{"formula": "cubic TiMo15", "sg": "Pm-3m", "xc": "r2SCAN", "longitudinal speed of sound in a polycrystal [km/s]": 6.592, "transverse speed of sound in a polycrystal [km/s]": 3.542, "elastic Debye temperature [K]": 471.3}
{"formula": "cubic CrMn2Pd", "sg": "Fm-3m", "xc": "r2SCAN", "remark": "doubtful: the cell is unstable against strain in DFT", "longitudinal speed of sound in a polycrystal [km/s]": 4.792, "transverse speed of sound in a polycrystal [km/s]": 2.352, "elastic Debye temperature [K]": 315.0}
{"formula": "cubic LiTiCoSn", "sg": "F-43m", "xc": "PET-OMat-S (machine-learned potential)", "longitudinal speed of sound in a polycrystal [km/s]": 5.525, "transverse speed of sound in a polycrystal [km/s]": 3.124, "elastic Debye temperature [K]": 426.0}
{"formula": "rock-salt InP", "sg": "Fm-3m", "observed": "InP (F-43m): transverse speed of sound = 3.1 km/s; InP (zincblende, F-43m): longitudinal speed of sound = 5.13 km/s (300 K), Debye temperature = 321 K (0 K)", "xc": "MACE-MPA-0 (machine-learned potential)", "longitudinal speed of sound in a polycrystal [km/s]": 4.763, "transverse speed of sound in a polycrystal [km/s]": 2.526, "elastic Debye temperature [K]": 304.2}
{"formula": "tetragonal Mg2GdLi", "sg": "I4/mmm", "xc": "r2SCAN", "longitudinal speed of sound in a polycrystal [km/s]": 3.633, "transverse speed of sound in a polycrystal [km/s]": 1.830, "elastic Debye temperature [K]": 209.3}
{"formula": "monoclinic Ga5N2P2As", "sg": "C2", "case": "C2 ordering", "xc": "PET-OMat-S+D3(BJ) (machine-learned potential)", "longitudinal speed of sound in a polycrystal [km/s]": 5.876, "transverse speed of sound in a polycrystal [km/s]": 3.314, "elastic Debye temperature [K]": 429.3}
{"formula": "monoclinic CoPt5", "sg": "C2/m", "case": "pressure: 16 GPa", "xc": "PBEsol", "longitudinal speed of sound in a polycrystal [km/s]": 4.913, "transverse speed of sound in a polycrystal [km/s]": 2.331, "elastic Debye temperature [K]": 326.2}
{"formula": "cubic BeCu3O4", "sg": "P-43m", "xc": "r2SCAN", "remark": "doubtful: the cell is unstable against strain in DFT", "longitudinal speed of sound in a polycrystal [km/s]": 6.334, "transverse speed of sound in a polycrystal [km/s]": 2.605, "elastic Debye temperature [K]": 409.6}
{"formula": "cubic TiFeCoIn", "sg": "F-43m", "case": "fixed TiFeCoAl cell", "xc": "MACE-MPA-0 (machine-learned potential)", "longitudinal speed of sound in a polycrystal [km/s]": 6.718, "transverse speed of sound in a polycrystal [km/s]": 3.511, "elastic Debye temperature [K]": 506.6}
{"formula": "cubic Rb2KNF6", "sg": "Fm-3m", "xc": "PET-MAD-S 1.6 (machine-learned potential)", "longitudinal speed of sound in a polycrystal [km/s]": 4.392, "transverse speed of sound in a polycrystal [km/s]": 2.318, "elastic Debye temperature [K]": 307.2}
{"formula": "cubic CoNi3Se4", "sg": "P-43m", "xc": "MACE-MPA-0 (machine-learned potential)", "longitudinal speed of sound in a polycrystal [km/s]": 3.243, "transverse speed of sound in a polycrystal [km/s]": 1.760, "elastic Debye temperature [K]": 219.8}
{"formula": "tetragonal GdCr2Ge2", "sg": "I4/mmm", "xc": "HSE06", "longitudinal speed of sound in a polycrystal [km/s]": 4.803, "transverse speed of sound in a polycrystal [km/s]": 2.848, "elastic Debye temperature [K]": 353.0}
{"formula": "cubic YSi3", "sg": "Pm-3m", "xc": "MACE-MPA-0 (machine-learned potential)", "longitudinal speed of sound in a polycrystal [km/s]": 5.939, "transverse speed of sound in a polycrystal [km/s]": 2.613, "elastic Debye temperature [K]": 335.2}
{"formula": "AgNiSn", "sg": "F-43m", "xc": "PET-OMat-S (machine-learned potential)", "longitudinal speed of sound in a polycrystal [km/s]": 3.864, "transverse speed of sound in a polycrystal [km/s]": 1.694, "elastic Debye temperature [K]": 214.4}
{"formula": "cubic NbRh3B", "sg": "Pm-3m", "xc": "PET-MAD-S 1.6 (machine-learned potential)", "longitudinal speed of sound in a polycrystal [km/s]": 5.935, "transverse speed of sound in a polycrystal [km/s]": 3.076, "elastic Debye temperature [K]": 429.8}
{"formula": "cubic Y3GeN", "sg": "Pm-3m", "xc": "PET-OMat-S (machine-learned potential)", "longitudinal speed of sound in a polycrystal [km/s]": 5.413, "transverse speed of sound in a polycrystal [km/s]": 3.130, "elastic Debye temperature [K]": 375.2}
{"formula": "orthorhombic Fe2Rh5Si", "sg": "Pbam", "xc": "PBEsol", "longitudinal speed of sound in a polycrystal [km/s]": 5.987, "transverse speed of sound in a polycrystal [km/s]": 3.030, "elastic Debye temperature [K]": 430.2}
{"formula": "cubic Sr2CoVO6", "sg": "Fm-3m", "xc": "PET-MAD-S 1.6 (machine-learned potential)", "longitudinal speed of sound in a polycrystal [km/s]": 7.603, "transverse speed of sound in a polycrystal [km/s]": 4.423, "elastic Debye temperature [K]": 659.8}
{"formula": "triclinic Th2NAsO", "sg": "P1", "xc": "PBEsol", "longitudinal speed of sound in a polycrystal [km/s]": 4.906, "transverse speed of sound in a polycrystal [km/s]": 2.736, "elastic Debye temperature [K]": 337.6}
{"formula": "orthorhombic Ta2RuCo3Ni2", "sg": "Cmmm", "xc": "PBEsol", "longitudinal speed of sound in a polycrystal [km/s]": 5.823, "transverse speed of sound in a polycrystal [km/s]": 3.203, "elastic Debye temperature [K]": 461.8}
{"formula": "cubic TiFe4Zn", "sg": "F-43m", "xc": "PET-OMat-S (machine-learned potential)", "longitudinal speed of sound in a polycrystal [km/s]": 5.958, "transverse speed of sound in a polycrystal [km/s]": 3.478, "elastic Debye temperature [K]": 495.6}
{"formula": "tetragonal TiFePt2", "sg": "I4/mmm", "xc": "PBEsol", "longitudinal speed of sound in a polycrystal [km/s]": 5.197, "transverse speed of sound in a polycrystal [km/s]": 2.887, "elastic Debye temperature [K]": 397.0}
{"formula": "cubic Mn3Cr5", "sg": "Im-3m", "xc": "PET-OMat-S (machine-learned potential)", "longitudinal speed of sound in a polycrystal [km/s]": 6.414, "transverse speed of sound in a polycrystal [km/s]": 3.549, "elastic Debye temperature [K]": 525.4}
{"formula": "orthorhombic BaFePdP2", "sg": "F222", "xc": "PBEsol", "longitudinal speed of sound in a polycrystal [km/s]": 4.566, "transverse speed of sound in a polycrystal [km/s]": 2.545, "elastic Debye temperature [K]": 316.0}